Simulation summary

Crystal & Symmetry & Case & Functional & Remark & Bulk modulus [GPa] \\
\hline
orthorhombic RhCo$_3$Ir$_2$ & Pmm2, orthorhombic & - & MACE-MPA-0 (machine-learned potential) & - & 258 \\
cubic SnPt$_4$U & F$\bar{4}$3m, cubic & - & MACE-MPA-0 (machine-learned potential) & - & 177 \\
trigonal TiLiRbF$_6$ & P312, trigonal & - & vdW-DF-C09 & - & 32 \\
orthorhombic Y$_4$GeBiSe$_2$ & Imma, orthorhombic & Imma order with 62% unlike pairs & PET-OMAD-S (machine-learned potential) & - & 69 \\
orthorhombic In$_3$Ba$_7$O$_2$ & Cmmm, orthorhombic & - & r²SCAN & - & 33 \\
tetragonal In$_3$P$_2$Sb & I4/mmm, tetragonal & - & HISS & - & 76 \\
hexagonal In$_4$Pt$_6$CaSr & P6/mmm, hexagonal & - & HSE & - & 119 \\
HgPbSTe & R3m & - & SevenNet-0 (machine-learned potential) & - & 28 \\
tetragonal Zr$_4$CoN$_5$ & I4/m, tetragonal & - & PET-OMat-S (machine-learned potential) & not the ground state & 230 \\
tetragonal Ga$_4$Au$_3$NiCa$_2$ & P$\bar{4}$m2, tetragonal & - & GGA-PBEsol & - & 86 \\
tetragonal ZnNi$_3$Sr$_2$Ge$_4$ & P$\bar{4}$m2, tetragonal & - & SevenNet-l3i5 (machine-learned potential) & - & 77 \\
tetragonal Sn$_2$Zn$_4$Rh$_8$CdMg & I4/mmm, tetragonal & on the lattice of MgCdRh8Zn4Ge2 & GGA-PBEsol & - & 234 \\
orthorhombic PdRb$_2$F$_3$Cl & Amm2, orthorhombic & on the lattice of K2PdF3Cl & GGA-PBEsol & - & 36 \\
rhombohedral InNi$_3$Sc$_4$ & R$\bar{3}$m, rhombohedral & on the lattice of Sc4Pd3In & GGA-PBEsol & - & 68 \\
KBaAs & P-62m & - & GGA-PBEsol & - & 27 \\
tetragonal MoHf$_3$C$_4$ & I4/mmm, tetragonal & - & r²SCAN & - & 268 \\